When the (0 0 1) surface of KAsF6 (space group #12) (8.4 Å film) is calculated with PBEsol, the calculated Eg is 5.7 eV.